When MoPd₄Pt₄ (#139) is calculated with r2SCAN, the EFG Vzz (Mo) is -1.16 ×10²¹ V/m², the Mo quadrupolar asymmetry parameter ηQ is 0.00, the Mo NQCC (absolute value) is 0.619 MHz, the Mo NQR frequency ν_NQR (highest line) is 0.186 MHz, the EFG Vzz (Pd) is -4.71 ×10²¹ V/m² and the Pd quadrupolar asymmetry parameter ηQ is 0.27.